First-principles data

compound; system; theory; remark; result
amorphous SiO2 film surface with an areal OH density of 4.1/nm²; "reaction O-[C3H9Si]* + RuCp2 → O-Ru(C5H5)* + [C3H9Si]C5H5 (RuCp2 = bis(cyclopentadienyl)ruthenium) at a full inhibitor layer of (dimethylamino)trimethylsilane (bound by SiMe3(NMe2) + H* → SiC3H9* + C2H7N; 2.8 per nm²), 1.45 nm² supercell"; r2SCAN+rVV10; "not checked against measurements; a higher saddle may lie on the way; one patch of a glass that a learned potential made; the slab has a lower form"; "TS energy relative to separated reactants 3.53 eV; Ea from the adsorbed state 4.06 eV"
amorphous Al2O3 film surface with an areal OH density of 7.2/nm²; reaction O-H* + Ru(EtCp)2 → O-Ru(EtCp)* + EtCpH (Ru(EtCp)2 = bis(ethylcyclopentadienyl)ruthenium), 1.11 nm² supercell; r2SCAN+rVV10; "this method missed its lab check on barriers; one patch of a glass that a learned potential made; the slab has a lower form"; TS energy relative to separated reactants 0.87 eV
clean Ru(0001) surface; "reaction Hf(NO3)4 → HfN4O12* (with its ring open) at a full inhibitor layer of acetic acid (bound by AcOH → C2H3O2* + ½ H2; 7.6 per nm²), less one molecule per cell,, 1.57 nm² supercell"; r2SCAN+rVV10; "not checked against measurements; the top may be a constrained point on the way into the layer"; TS energy relative to separated reactants -0.42 eV
clean W(110) surface; "reaction HfCpCl3 → Hf(C5H5)Cl2* + Cl* (HfCpCl3 = trichloro(cyclopentadienyl)hafnium) at a full inhibitor layer of acetylacetone (enol) (bound by Hacac → C5H7O2* + ½ H2; 2.7 per nm²), less one molecule per cell,, 1.48 nm² supercell"; rev-vdW-DF2//r2SCAN+rVV10; not checked against measurements; "TS energy relative to separated reactants -1.84 eV; Ea from the adsorbed state 0.34 eV; reaction energy before product desorption, relative to the separated reactants -2.00 eV"
amorphous Si3N4 with 4.3 NH2 and 4.3 NH per nm²; reaction N-H* + RuO4 → N-RuO3(OH)*, 1.16 nm² cell; HSE06-D3(BJ)//r2SCAN+rVV10; "r2SCAN+rVV10 missed its lab check on barriers; a lower path may exist; a spin crossing wasn't calculated; its edge-sharing tetrahedra may be unusually reactive; one patch of a glass that a learned potential made; the slab has a lower form"; TS energy relative to separated reactants 0.57 eV